r²SCAN run on Cd3SSe2 in I-4m2 finished: volume = 27.5 Å³/atom
PBEsol run on Fe2Ni3 in R-3m, +0.75% biaxial strain in the (0001) plane finished: volume = 10.8 Å³/atom